When the Σ97 (978)[11-2] symmetric tilt grain boundary in bcc Ta is calculated with RPBE (remark: the same calculation in r2SCAN missed its lab check; may depend on the cell's size), the excess energy of the grain boundary per unit area is 1.340 J/m².

We ran GGA-PBEsol on the Σ31 (7-32)[11-2] symmetric tilt grain boundary in fcc Rh (remark: the same calculation in r2SCAN missed its lab check) and found that its excess energy of the grain boundary per unit area is 1.471 J/m².

We ran GGA-PBEsol on the Σ35 (513)[11-2] symmetric tilt grain boundary in L12 Al3Sc (remark: not checked against measurements) and found that its excess energy of the grain boundary per unit area is 1.006 J/m².

We ran r²SCAN on the Σ3 (110)/(114)[1-10] asymmetric tilt GB in B1-HfN (remark: not checked against measurements; a lower structure may exist) and found that its excess energy of the grain boundary per unit area is 0.827 J/m² and its boundary excess volume V_xs per unit area is 0.50 Å.

When the symmetrical Σ = 13 (320)[001] tilt boundary in f.c.c. iridium is calculated with r²SCAN (remark: this method missed its lab check), the excess energy of the grain boundary per unit area is 1.956 J/m² and the V_xs/A is 0.36 Å.

We ran r²SCAN on the (211) twin boundary in rutile SnO2 (remark: not checked against measurements) and found that its excess energy of the grain boundary per unit area is 0.961 J/m² and its boundary excess volume V_xs per unit area is -0.02 Å.

When the (1 1 -2 11)[1-100] symmetric tilt grain boundary in hcp Ru is calculated with r²SCAN (remark: this method missed its lab check), the excess energy of the grain boundary per unit area is 2.113 J/m² and the V_xs/A is 0.28 Å.

We ran r²SCAN on the asymmetric 22.6° grain boundary (13 -11 3)/(7 13 -9) (Σ13) in CsCl-type RuAl (remark: not checked against measurements) and found that its excess energy of the grain boundary per unit area is 1.53 J/m².

When the asymmetric Σ11 (554)/(-1-18) [1-10] tilt grain boundary in face-centered cubic aluminum is calculated with r²SCAN (remark: this method missed its lab check), the excess energy of the grain boundary per unit area is 0.478 J/m² and the boundary excess volume V_xs per unit area is 0.26 Å.

When the Σ29 (520)[001] symmetric tilt grain boundary in fcc Au is calculated with GGA-PBEsol (remark: the same calculation in r2SCAN missed its lab check; may depend on the cell's size), the excess energy of the grain boundary per unit area is 0.571 J/m².

When the Σ19 (331)[1-10] symmetric tilt grain boundary in bcc W is calculated with GGA-PBEsol (remark: the same calculation in r2SCAN missed its lab check), the excess energy of the grain boundary per unit area is 2.680 J/m².

When the fcc Ag Σ11[1-10](332) STGB is calculated with r²SCAN (remark: this method missed its lab check), the excess energy of the grain boundary per unit area is 0.438 J/m² and the V_xs/A is 0.27 Å.